DFT results

Task: estimate the r²SCAN result for intermetallic Nb6RuPd(100) (Pm-3, no. 200) (top layer Nb, then Nb2Ru and, on the other side, top layer Nb2Pd, then Nb).
Answer: average surface energy 2.59 J m-2 and average isotropic surface stress (positive = tensile) 2.9 N/m

Q: What does r²SCAN give for a (101) slab of manganese palladium sulfide MnPd5S (P4/mmm, no. 123) (top layer Pd, then Pd and MnS and, on the other side, top layer Pd, then Pd and Pd)?
A: The average surface energy is 1.40 J m-2 and the average isotropic surface stress (positive = tensile) is 1.4 N/m.

Q: What does r²SCAN+rVV10 give for ordered AgAlTe0.5Se1.5(110) (C2, no. 5) (top layer Te, then Al and, on the other side, top layer Ag, then Se)?
A: The average surface energy is 0.51 J m-2 and the average isotropic surface stress (positive = tensile) is 0.2 N/m.

Task: estimate the r²SCAN result for L12 Ni3Ge(110) (Pm-3m, no. 221) (top layer NiGe, then 2 Ni and, on the other side, top layer 2 Ni, then NiGe).
Answer: average surface energy 2.20 J m-2 and average isotropic surface stress (positive = tensile) 1.4 N/m

Task: estimate the r²SCAN result for a (100) slab of ruthenium sesquisilicide (Ru2Si3) (Pbcn, no. 60) (top layer a half layer of Si, then Si and Ru and, on the other side, top layer a half layer of Si, then Si and 2 Ru).
Answer: average surface energy 2.30 J m-2 and average isotropic surface stress (positive = tensile) 1.2 N/m

Q: What does r²SCAN give for ordered Cu2Hg0.6Zn0.4SnS4(11-4) (C2, no. 5) (top layer Cu10S10, then Hg3Zn2Sn5S10 and, on the other side, top layer Hg3Zn2Sn5S10, then Cu10S10)?
A: The average surface energy is 0.48 J m-2 and the average isotropic surface stress (positive = tensile) is 0.6 N/m.

Task: estimate the r²SCAN result for intermetallic MnPt2Cu(001) (P4/mmm, no. 123) (top layer MnCu, then 2 Pt and, on the other side, top layer 2 Pt, then MnCu).
Answer: average surface energy 2.07 J m-2 and average isotropic surface stress (positive = tensile) 1.8 N/m

Q: What does r²SCAN+rVV10 give for La4IrSe2S(10-1) (P2/m, no. 10) (top layer La2IrSe, then La2SeS and, on the other side, top layer La2SeS, then La2IrSe)?
A: The average surface energy is 0.78 J m-2 and the average isotropic surface stress (positive = tensile) is 1.0 N/m.

Q: What does r²SCAN+rVV10 give for trigonal tellurium(11-20) (top layer 2 Te, then Te and, on the other side, top layer Te, then 2 Te)?
A: The average surface energy is 0.27 J m-2 and the average isotropic surface stress (positive = tensile) is 0.2 N/m.

Q: What does r²SCAN give for the (103) surface of Sr2Fe2OSe2F2 (I4/mmm) (ending in FeO over Se and, on the other side, ending in Se over F)?
A: The average surface energy is 0.66 J m-2, the offset of occupied surface levels above the VB edge is 0.25 eV and the average isotropic surface stress (positive = tensile) is 0.9 N/m.

Experiment gives SiC (hexagonal, P63mc) a mean surface energy of 3 J/m².
Task: estimate the r²SCAN result for 21R-silicon carbide(10-11) (top layer C, then Si, C, Si and C and, on the other side, top layer Si, then C, Si, C and Si).
Answer: average surface energy 3.76 J m-2 and average isotropic surface stress (positive = tensile) -0.9 N/m

Q: What does r²SCAN give for a (001) slab of lithium strontium iridium oxide LiSr3IrO6 (C2/c, no. 15) (top layer Sr, then O and, on the other side, top layer O, then LiSr)?
A: The average surface energy is 1.20 J m-2 and the average isotropic surface stress (positive = tensile) is -0.2 N/m.

Q: What does r²SCAN give for Heusler LuPd2In(111) (top layer In, then Pd and, on the other side, top layer Pd, then Lu)?
A: The average surface energy is 1.46 J m-2 and the average isotropic surface stress (positive = tensile) is 0.8 N/m.

Q: What does r²SCAN give for the (101) surface of La3Ti2O7 (I4/mmm) (ending in La over O, La and O and, on the other side, ending in O over La, O and TiO)?
A: The average surface energy is 1.06 J m-2 and the average isotropic surface stress (positive = tensile) is 0.6 N/m.

Task: estimate the r²SCAN result for the (001) surface of Lu2BiO2 (I4/mmm) (ending in Lu over 2 O and, on the other side, ending in Bi over Lu).
Answer: average surface energy 1.33 J m-2 and average isotropic surface stress (positive = tensile) -0.1 N/m

Q: What does r²SCAN give for intermetallic LaMg2Ni9(10-11) (R-3m, no. 166) (top layer La, then Ni and, on the other side, top layer Ni, then Mg)?
A: The average surface energy is 1.76 J m-2 and the average isotropic surface stress (positive = tensile) is 1.8 N/m.

Q: What does r²SCAN give for C14 MoFe2(0001) (top layer Fe, then Mo and, on the other side, top layer Mo, then 3 Fe)?
A: The average surface energy is 2.94 J m-2 and the average isotropic surface stress (positive = tensile) is 0.1 N/m.

Task: estimate the r²SCAN+U result for the (110) surface of Y2MnO4(AsO4) (I-4m2) (ending in 2 O over YMn and, on the other side, ending in 2 O over YAs).
Answer: average surface energy 0.94 J m-2, offset of occupied surface levels above the VB edge 0.40 eV and average isotropic surface stress (positive = tensile) 1.7 N/m

Q: What does r²SCAN give for a (001) slab of rhodium iridium germanide Rh3IrGe4 (Pm, no. 6) (top layer Ge, then Rh, Rh, Ge, Ge and Rh and, on the other side, top layer Ge, then Ir)?
A: The average surface energy is 1.68 J m-2 and the average isotropic surface stress (positive = tensile) is -0.8 N/m.

Q: What does r²SCAN give for the (001) surface of Sc7AsS5 (Cmcm) (ending in S over Sc and S and, on the other side, ending in Sc over S)?
A: The average surface energy is 1.04 J m-2 and the average isotropic surface stress (positive = tensile) is 0.7 N/m.

Task: estimate the r²SCAN result for CuAl2-type Zr2Fe(110) (top layer Zr, then 2 Fe and, on the other side, top layer 2 Zr, then Zr).
Answer: average surface energy 1.83 J m-2 and average isotropic surface stress (positive = tensile) 0.2 N/m

Task: estimate the r²SCAN result for γ2-Cr5Al8(10-11) (top layer Al, then 2 Al and, on the other side, top layer Al, then 2 Cr).
Answer: average surface energy 1.45 J m-2 and average isotropic surface stress (positive = tensile) 1.2 N/m

Q: What does r²SCAN give for intermetallic Fe4Pt(110) (I4/m, no. 87) (top layer Fe, then Fe and, on the other side, top layer Fe, then Pt)?
A: The average surface energy is 2.42 J m-2 and the average isotropic surface stress (positive = tensile) is 2.7 N/m.

Q: What does r²SCAN give for a (110) slab of magnesium iron iridium boride Mg2FeIr5B2 (P4/mbm, no. 127) (top layer 2 Fe, then MgIr2 and, on the other side, top layer MgIr2, then B)?
A: The average surface energy is 2.29 J m-2 and the average isotropic surface stress (positive = tensile) is 2.7 N/m.

Task: estimate the r²SCAN result for intermetallic Zr4RhIr(211) (I422, no. 97) (top layer Rh, then Zr and, on the other side, top layer Ir, then Zr).
Answer: average surface energy 1.82 J m-2 and average isotropic surface stress (positive = tensile) 1.8 N/m

Task: estimate the r²SCAN result for the (100) surface of Sc2Rh5ZnB2 (P4/mbm) (ending in Sc over Rh and, on the other side, ending in B over Rh).
Answer: average surface energy 2.32 J m-2 and average isotropic surface stress (positive = tensile) 1.3 N/m

Q: What does r²SCAN give for Mn3Nb(PO4)6(10-11) (R3, no. 146) (top layer O (out of 3 O), then Mn, P (out of PO) and O and, on the other side, top layer O (out of PO), then O, P, 2 O (out of 3 O) and PO2) (remark: The work function lies outside the usual range, so it may be wrong)?
A: The average surface energy is 1.15 J m-2 and the average isotropic surface stress (positive = tensile) is -0.4 N/m.

Q: What does r²SCAN give for intermetallic Sc3RuZn2(100) (P4/mmm, no. 123) (top layer 3 Sc, then RuZn2 and, on the other side, top layer RuZn2, then 3 Sc)?
A: The average surface energy is 1.81 J m-2 and the average isotropic surface stress (positive = tensile) is 1.5 N/m.

Q: What does r²SCAN give for TbNi2B2C(001) (I4/mmm, no. 139) (top layer B, then 2 Ni and, on the other side, top layer TbC, then B)?
A: The average surface energy is 2.07 J m-2 and the average isotropic surface stress (positive = tensile) is 1.0 N/m.

Task: estimate the r²SCAN result for cubic K2Sn2O3(211) (top layer O (out of KSnO), then Sn and, on the other side, top layer KSn (out of KSnO), then 2 O).
Answer: average surface energy 0.58 J m-2, E_CBM − E_SS (lowest unoccupied surface state) 0.93 eV and average isotropic surface stress (positive = tensile) -0.1 N/m

Q: What does r²SCAN+U give for alpha-SrCr2O4(011) (top layer a half layer of O, then Sr)?
A: The average surface energy is 1.43 J m-2, the offset of occupied surface levels above the VB edge is 0.95 eV, the E_CBM − E_SS (lowest unoccupied surface state) is 0.82 eV and the average isotropic surface stress (positive = tensile) is 1.2 N/m.

Task: estimate the r²SCAN result for Ba2Sb2O7(101) (Imma, no. 74) (top layer 2 O, then 2 O and BaSb3 and, on the other side, top layer 2 O, then O).
Answer: average surface energy 1.20 J m-2 and average isotropic surface stress (positive = tensile) 1.2 N/m